* Pd3Pb3Bi4 (space group R-3), (2-1-13) surface: r2SCAN+rVV10 surface formation energy 0.68 J/m²
* cesium yttrium scandium telluride CsYSc2Te4 (space group R-3m), (10-14) slab: r²SCAN surface formation energy 0.42 J/m²
* Lu-Ni compound LuNi (space group Pnma), (102) slab, spin-restricted: r²SCAN surface formation energy 1.44 J/m²
* (111) KAl(CN2)2 surface (space group P-4n2): r²SCAN surface formation energy 0.53 J/m²
* (110) β-AgGaO2 surface: r²SCAN surface formation energy 0.94 J/m²
* (001) ordered Hf1.5Ti0.5N surface (space group Amm2): r²SCAN surface formation energy 2.27 J/m²
* strontium platinum oxide Sr2PtO4 (space group Pbam), (111) slab: r²SCAN surface formation energy 1.11 J/m²
* (100) Au2SiO3 surface (space group C2/c): r²SCAN surface formation energy 0.58 J/m²